First-principles data

Within r2SCAN+rVV10, an orthorhombic (Pca2_1) Hf0.5Zr0.5O2(001) ferroelectric capacitor with Ta-terminated TaN(111) electrodes at zero bias (4 cation planes thick, ordered alloy, rock-salt TaN strained to fit the film, abrupt single-domain model, polarization counted from cubic fluorite, at the interface that the polarization points toward) (remark: not checked against measurements; an electrode reconstructed) is found to have a Hf(film)–Ta(electrode) contacts per unit interface area of 15.1 per nm², a minimum Hf(film)–Ta(electrode) interatomic distance d_min of 2.89 Å and a mean contact distance between the film's hafnium and the electrode's tantalum atoms of 3.33 Å.